Calculated properties

With optB88-vdW, we obtain for Ba3Ti2SnO9 [P4/mmm] a formation energy of -3.2 eV per atom. Calculations on RbLuAsI [R3m] with GGA-PBE (remark: doubtful: it includes the strain energy of another functional's geometry) yield a formation energy of -1.1 eV per atom. With MACE-MPA-0 (machine-learned potential), we obtain for Ta3NbC4 [C2/c] a formation energy of -0.6 eV per atom. Calculations on Co2Ni3Al5 [Cmmm] with rev-vdW-DF2 (remark: doubtful: it includes the strain energy of another functional's geometry) yield a formation energy of -0.6 eV per atom. Calculations on CuCo2Te4 [Fd-3m] with GGA-PBEsol (remark: doubtful: it includes the strain energy of another functional's geometry) yield a formation energy of -0.1 eV per atom. With r²SCAN, we obtain for Ni4Sn3Si [Pm] a formation energy of -0.2 eV per atom. With GGA-PBEsol, we obtain for TaMoCo6 [P4/mmm] a formation energy of -0.2 eV per atom. With PBE+D3(BJ), we obtain for MgZn4O5 [R3m] (remark: doubtful: it includes the strain energy of another functional's geometry) a formation energy of -1.7 eV per atom. Calculations on ZnScAlO4 [Imma] with DFT-LDA (remark: doubtful: it includes the strain energy of another functional's geometry) yield a formation energy of -3.1 eV per atom. Calculations on Sc2GaAl2N5 [Imm2] with DFT-LDA yield a formation energy of -1.6 eV per atom. With MACE-MPA-0 (machine-learned potential), we obtain for Pt4FeAl3 [P3m1] a formation energy of -0.6 eV per atom. With MACE-MPA-0 (machine-learned potential), we obtain for Ba2ZrSnS6 [P4/mmm] a formation energy of -1.4 eV per atom. With SevenNet-0 (machine-learned potential), we obtain for RhAg4 [I4/m] a formation energy of 0.1 eV per atom. With GGA-PBE, we obtain for TiSnS3Se [P3m1] (remark: doubtful: it includes the strain energy of another functional's geometry) a formation energy of -0.7 eV per atom. Calculations on WGeSi [I4mm] with vdW-DF-cx (remark: doubtful: it includes the strain energy of another functional's geometry) yield a formation energy of -0.1 eV per atom. With GGA-PBEsol, we obtain for GaSc2InN4 [I4/mmm] a formation energy of -1.0 eV per atom. With GGA-PBEsol, we obtain for TiWCP [R3m] a formation energy of -0.6 eV per atom. Calculations on ScTaO4 [Cmmm] with SCAN (remark: doubtful: it includes the strain energy of another functional's geometry) yield a formation energy of -3.5 eV per atom. With PET-OMat-S+D3(BJ) (machine-learned potential), we obtain for GaAl6As6Sb [R3m] a formation energy of -0.3 eV per atom. Calculations on TbPtNiSi2 [P4/nmm] with GGA-PBE yield a formation energy of -1.0 eV per atom. With SCAN, we obtain for HfTi3O8 [P2] (remark: doubtful: it includes the strain energy of another functional's geometry) a formation energy of -3.5 eV per atom. Calculations on Cs2PbSe3 [C2/m] with MACE-MPA-0+D3(BJ) (machine-learned potential) yield a formation energy of -0.8 eV per atom. Calculations on FeCo3Ni3Ge [P4mm] with MACE-MPA-0 (machine-learned potential) yield a formation energy of -0.1 eV per atom. With DFT-LDA, we obtain for Cd2Hg2SeTe3 [Cm] (remark: doubtful: it includes the strain energy of another functional's geometry) a formation energy of -0.2 eV per atom. With DFT-LDA, we obtain for Mg2ZnO3 [P63mc] a formation energy of -2.6 eV per atom. With GGA-PBEsol, we obtain for GaAlP2 [P3m1] a formation energy of -0.5 eV per atom. With GGA-PBE, we obtain for WMoN2 [P3m1] (remark: doubtful: it includes the strain energy of another functional's geometry) a formation energy of -0.1 eV per atom. Calculations on Li2MnF6 [P42/mnm] with r²SCAN (remark: doubtful: it includes the strain energy of another functional's geometry) yield a formation energy of -2.9 eV per atom. Calculations on NbVN2 [Ama2] with vdW-DF-cx (remark: doubtful: it includes the strain energy of another functional's geometry) yield a formation energy of -1.3 eV per atom. Calculations on Mg4SSe2Te [Amm2] with PET-OMAD-S (machine-learned potential) yield a formation energy of -1.1 eV per atom. Calculations on Cd4Mn7CoO16 [P-4m2] with PBE+U yield a formation energy of -1.7 eV per atom. Calculations on NiBrI [R3m] with GGA-PBE (remark: doubtful: it includes the strain energy of another functional's geometry) yield a formation energy of -0.4 eV per atom.